Calculated properties

Y3Pt2Si4 [C2/m] was studied in r2SCAN, where its states at the Fermi level per eV per atom of its element (Y 4d) equals 0.55, its states at the Fermi level per eV per atom of its element (Pt 5d) equals 0.21 and its states at the Fermi level per eV per atom of its element (Si 3p) equals 0.26.

EuCuAs [P63/mmc] was studied in r2SCAN, where its states at the Fermi level per eV per atom of its element (Eu 5d) equals 0.24, its states at the Fermi level per eV per atom of its element (Eu 4f) equals 0.56, its states at the Fermi level per eV per atom of its element (Cu 3d) equals 0.030, its states at the Fermi level per eV per atom of its element (As 4s) equals 0.003 and its states at the Fermi level per eV per atom of its element (As 4p) equals 0.078.